DFT results

tungsten diphosphide (WP₂) [No. 12], uniaxial strain ε = +3% along [001] / DFT (PBEsol) / maximum first-shell P–neighbour separation r_max 2.811 Å / average strain perpendicular to the loading direction -0.822 %
LiYAgP₂ [No. 47] / DFT (PBEsol) / maximum first-shell P–neighbour separation r_max 2.215 Å
ZrP2 [Pnma], -0.5% uniaxial strain along [010] / DFT (PBEsol) / maximum first-shell P–neighbour separation r_max 2.790 Å / average strain perpendicular to the loading direction 0.119 %
SD-Li₂PNO₂ / DFT (PBEsol) / maximum first-shell P–neighbour separation r_max 1.637 Å
B₅NP₄ [No. 8], uniaxial strain ε = -1% along [010] / DFT (PBEsol) / maximum first-shell P–neighbour separation r_max 2.000 Å / average strain perpendicular to the loading direction 0.122 %
Sc5N4P [C2/m], -1% uniaxial strain along [010] / DFT (PBE) / maximum first-shell P–neighbour separation r_max 2.571 Å / average strain perpendicular to the loading direction 0.304 %
MnP-type iron monophosphide [No. 62], -1% (001) biaxial strain / DFT (PBE) / maximum first-shell P–neighbour separation r_max 2.582 Å / strain perpendicular to the (001) plane 0.653 %
Nb₄AsP₃ [No. 8], +3% (001) biaxial strain / DFT-LDA / maximum first-shell P–neighbour separation r_max 2.560 Å / strain perpendicular to the (001) plane -2.453 %